DFT results

1. bare Mo(110), surface Mo atom (bonded to H and 10 Mo, and to Si of the adsorbate; level with the adsorbate-free surface's top heavy atom; one of 2 alike) beside reacted SiH2 (split into SiH (on Mo) and H (on Mo)), coverage 0.89 per nm²: r2SCAN on r2SCAN+rVV10 geometries (remark: other products may be lower) Bader charge of Mo (ground state) 0.13 e, Bader charge of Mo (with the core hole, counting its charge) -0.35 e, range of the initial-state Mo 3d5/2 shifts over the like atoms (highest less lowest) 0.25 eV